First-principles data

compound	space group	system	method	remark	result
ScNbS2Se2	C2/m	sheet, 1L	PBE+D3(BJ)	-	density of states within about 0.2 eV of the Fermi level 0.176 states/eV per atom
AuPS4 (100) surface	I-4	6.6 Å thick	PBEsol	doubtful: it includes the strain energy of another functional's geometry	surface energy -0.12 J/m2
InGaAl2N4	P-42m	neutral missing In atom (VIn), 32 atoms/cell	r2SCAN	-	net spin moment of the cell 3 μB; largest spin moment on one atom 0.511 μB
Cd3S2Se	P3m1	As at the Se position (AsSe) (site 2 of 2), doped with 25% arsenic	PBEsol	doubtful	net spin moment of the cell 0.203 μB; largest spin moment on one atom 0.065 μB